Calculated properties

Co₃La₂ in Cmce, #64, uniaxial [001] strain of +0.8% by PBEsol => net magnetic moment 0.35 μB per atom